a rearranged form of amorphous Si3N4 with NH2 and NH, after replacing 3.4 NH2 per nm² by Cl, 1.16 nm² cell; r²SCAN+rVV10 (remark: a rebuilt layer, which a real surface needn't reach; one patch of a glass that a learned potential made); mean Bader charge before the modification (surface Si bonded to 1 Cl of the added atoms) 3.20 e; mean Bader charge after the modification (surface Si bonded to 1 Cl of the added atoms) 3.17 e; mean length of the intact back bonds to N before the modification (surface Si bonded to 1 Cl of the added atoms) 1.742 Å; mean length of the intact back bonds to N after the modification (surface Si bonded to 1 Cl of the added atoms) 1.728 Å
HfO₂/GaN(0001) interface, Ga atom (bonded to 1 O at 1.89 Å and 3 N at 1.94 to 1.97 Å; 0.8 Å into the GaN from the interface at the Ga face (0001) of GaN) in a stack; HSE06 ΔSCF (remark: atoms' shifts narrowly missed their lab check; one small model of the interface); core-level Ga 2p binding-energy shift (relative to the mean line inside the GaN) 0.20 eV